Computed values

| Compound | System | Theory | Remark | NQCC C_Q for ¹⁷O [MHz] |
|---|---|---|---|---|
| amorphous InGaZnO4 | O atom (bonded to 1 In, 1 Ga and 2 Zn; 3.19 Å from the defect) at an O vacancy holding one H (charge -1; as H on metal; the missing O was bonded to 2 In and 1 Zn; nearest metals In at 2.0 Å, In at 2.1 Å, Zn at 2.4 Å, Ga at 2.8 Å and Ga at 2.9 Å) | HSE06 on r2SCAN geometries | such values missed their lab check; a learned potential made the glass; metals trap two of the electrons, and in HSE06 such forms are almost never as stable as charge +1 | -2.89 |